Calculated properties

* rhombohedral Al$_{2}$O$_{3}$(01-12)/GdAlO$_{3}$(110) interface: r²SCAN+rVV10 with HSE06 band edges (remark: 4f levels left out) valence band discontinuity ΔE$_{v}$ (positive if higher in the film) 0.0801 eV, conduction band discontinuity ΔE$_{c}$ (positive if higher in the film) 1.44 eV
* AlInP$_{2}$(112) [zincblende (110)] with a HfN(100) overlayer: r²SCAN+rVV10 minimum distance across the interface d$_{min}$ 2.57 Å, interface dipole potential step ΔV -2.84 eV
* Bi$_{2}$TeO$_{5}$(100) with a RbF(100) overlayer: r²SCAN+rVV10 separation work 0.438 J m⁻², minimum distance across the interface d$_{min}$ 2.88 Å, interface dipole potential step ΔV -0.949 eV
* I4/mmm In(110) on P43212 ZnP2(001): r²SCAN+rVV10 minimum distance across the interface d$_{min}$ 2.65 Å, interface dipole potential step ΔV -0.0518 eV
* Ta$_{2}$TiGeCN (space group P6$_{3}$mc, No. 186): r2SCAN calculated density 11.14 g/cm³, E$_{compound}$ − E$_{competing}$ phases 123 meV/atom, crystal binding energy relative to isolated atoms 7.03 eV per atom, N(E$_{F}$) 0.41 per eV per atom
* P63/mmc Sr(0001) on Pm-3m TiRu(111): r²SCAN+rVV10 separation work 2.69 J m⁻², minimum distance across the interface d$_{min}$ 3.14 Å, interfacial contact potential -1.49 eV
* Fdd2 Ag2O3(010) on R-3c Ga2O3(01-12): r²SCAN+rVV10 separation work 1.71 J m⁻², minimum distance across the interface d$_{min}$ 1.95 Å, interface dipole potential step ΔV 0.224 eV
* 2D heterostructure SnSe$_{2}$/HgI$_{2}$: HSE06 with r²SCAN's spin-orbit shift theoretical band gap E$_{g}$ of the bottom layer 2.56 eV, theoretical band gap E$_{g}$ of the top layer 1.45 eV
* Ti$_{6}$O(0001) contact on Li$_{3}$Sb(110), coincidence cell 2: r²SCAN+rVV10 with HSE06 band edges (remark: this method failed a lab check: a barrier's change between two metals on one substrate) n-type barrier height 0.0889 eV, p-type barrier height 0.939 eV
* P-3m1 CaZn2P2(0001) on P-3m1 SrZn2P2(0001): r²SCAN+rVV10 separation work 1.47 J m⁻², minimum distance across the interface d$_{min}$ 2.48 Å, interface dipole potential step ΔV 0.0736 eV
* Na$_{4}$TeO$_{5}$ (space group P-1, No. 2): r2SCAN high-frequency dielectric constant ε$_{∞}$ (r2SCAN) 2.86
* Fm-3m RbF(100) on C2221 BaNb2O6(001), fit 2: r²SCAN+rVV10 separation work 1.17 J m⁻², minimum distance across the interface d$_{min}$ 2.02 Å, interface dipole potential step ΔV -2.21 eV
* AgAlTe$_{2}$(110) with a cubic CdSe(110) overlayer: r²SCAN+rVV10 separation work 0.887 J m⁻², minimum distance across the interface d$_{min}$ 2.43 Å, interface dipole potential step ΔV -0.0400 eV
* hexagonal BN(0001)/MnPS$_{3}$(001) interface: r²SCAN+rVV10 with HSE06 band edges valence band discontinuity ΔE$_{v}$ (positive if higher in the film) -0.624 eV, conduction band discontinuity ΔE$_{c}$ (positive if higher in the film) 1.91 eV
* SrSe(100)/Te(10-10) interface: r²SCAN+rVV10 with HSE06 band edges valence band discontinuity ΔE$_{v}$ (positive if higher in the film) -0.822 eV, conduction band discontinuity ΔE$_{c}$ (positive if higher in the film) 1.71 eV
* rhombohedral InSe(0001) with a GaP(111)B overlayer: r²SCAN+rVV10 minimum distance across the interface d$_{min}$ 3.65 Å, interface dipole potential step ΔV 0.167 eV
* Al(111) contact on cubic HfO$_{2}$(111): r²SCAN+rVV10 with HSE06 band edges (remark: this method failed a lab check: a barrier's change between two metals on one substrate) n-type barrier height 1.37 eV, p-type barrier height 4.06 eV; vs experimental value: Al on HfO2: Schottky barrier for electrons = 2.3 eV (film, zero-field, Al/HfO2/SiO2/Si stack, internal photoemission)
* GaAs/Ge heterostructure (substrate: GaAs(110)): HSE06 + SOC valence band discontinuity ΔE$_{v}$ (positive if higher in the first layer) -0.583 eV, theoretical band gap E$_{g}$ of the first layer 1.30 eV, theoretical band gap E$_{g}$ of the second layer 0.711 eV; vs experimental value: the interface of Ge with GaAs: valence band offset = 0.56 eV (in size)
* Fm-3m KF(100) on R-3 MnTiO3(0001): r²SCAN+rVV10 with HSE06 band edges valence band discontinuity ΔE$_{v}$ (positive if higher in the film) -3.91 eV, conduction band discontinuity ΔE$_{c}$ (positive if higher in the film) 1.13 eV
* Immm V3B4(001) on Fm-3m MgO(100): r²SCAN+rVV10 (remark: this method failed a lab check: work of separation) separation work 2.94 J m⁻²
* MgB$_{9}$N(10-11) with a MoSe$_{2}$(0001) overlayer, coincidence cell 2: r²SCAN+rVV10 separation work 0.523 J m⁻², minimum distance across the interface d$_{min}$ 2.29 Å, interface dipole potential step ΔV -0.328 eV
* Ho on BP(110): r²SCAN with HSE06 band edges (remark: this method failed a lab check: a barrier's change between two contacts on one III–V crystal; this method failed a lab check: a barrier's change between two nitrides or other such compounds on Si or Ge; 4f levels left out) n-type barrier height 1.28 eV, p-type barrier height 0.664 eV
* Sc3InO (space group P63/mmc): r2SCAN energy released on reaction with solid magnesium 0.00 eV per Mg atom, weight gain in the first step of magnesium uptake 0.0 %
* Ni$_{3}$Sn$_{4}$(100) contact on AlN(10-10): r²SCAN+rVV10 with HSE06 band edges (remark: this method failed a lab check: a barrier's change between two metals on one substrate) n-type barrier height 3.08 eV, p-type barrier height 2.56 eV
* Fm-3m LiI(100) on Pm-3m KMnF3(100): r²SCAN+rVV10 separation work 0.650 J m⁻², minimum distance across the interface d$_{min}$ 1.93 Å, interface dipole potential step ΔV 1.26 eV
* In0.375Ga0.625As0.4375Sb0.5625/In0.3125Al0.6875As0.6875Sb0.3125 on InAs(001): HSE06 + SOC conduction band discontinuity ΔE$_{c}$ (positive if higher in the second layer) 0.523 eV, valence band discontinuity ΔE$_{v}$ (positive if higher in the first layer) 0.363 eV, theoretical band gap E$_{g}$ of the first layer 0.323 eV, theoretical band gap E$_{g}$ of the second layer 1.21 eV
* α-silicon nitride: r2SCAN misfit strain for the best symmetry-preserving match to GaN(0001) 17.9 %, minimum coincidence cell area A$_{min}$ on GaN(0001) for misfit up to 2% 211 Å², misfit strain for the best simple symmetry-preserving match to GaN(0001) 17.9 %, epitaxial strain on GaN(0001) (best simple match) 17.9 %
* InP(111)B with a Na$_{3}$P(0001) overlayer: r²SCAN+rVV10 separation work 1.16 J m⁻², minimum distance across the interface d$_{min}$ 2.46 Å, interface dipole potential step ΔV -1.64 eV
* MgBe$_{2}$N$_{2}$(0001)/ZnGa$_{2}$O$_{4}$(111) interface: r²SCAN+rVV10 with HSE06 band edges valence band discontinuity ΔE$_{v}$ (positive if higher in the film) 2.32 eV, conduction band discontinuity ΔE$_{c}$ (positive if higher in the film) 3.33 eV
* KZnF$_{3}$(100) with a BaSnO$_{3}$(100) overlayer: r²SCAN+rVV10 separation work 2.08 J m⁻², minimum distance across the interface d$_{min}$ 1.97 Å, interface dipole potential step ΔV -1.95 eV
* MgAl$_{2}$O$_{4}$(110) with a LiF(100) overlayer, coincidence cell 2: r²SCAN+rVV10 separation work 0.654 J m⁻², minimum distance across the interface d$_{min}$ 1.86 Å, interface dipole potential step ΔV -1.16 eV
* Ni$_{2}$Si(100) with a Sc$_{2}$C(01-11) overlayer: r²SCAN+rVV10 separation work 3.56 J m⁻², minimum distance across the interface d$_{min}$ 1.88 Å, interfacial contact potential -1.42 eV